First-principles data

At the DFT-r2SCAN level, indium bismuth sulfide (In4BiS3) (I4/mmm) (at 1.5 GPa) shows a lattice parameter a of 5.822 angstrom, a unit cell dimension c of 11.34 angstrom, a ρ_calc of 6.603 g/cc, a mean nearest-neighbour distance of 2.788 angstrom, a shortest bond length from In to its first coordination sphere of 2.683 angstrom and a distance from indium to the furthest atom in its first coordination sphere of 2.989 angstrom. According to r2SCAN+D3(BJ)-ATM, C12H4F4Cl2Se2 (P-1) (remark: doubtful) has a directionally averaged hole effective mass (harmonic mean) of 1.033 m₀.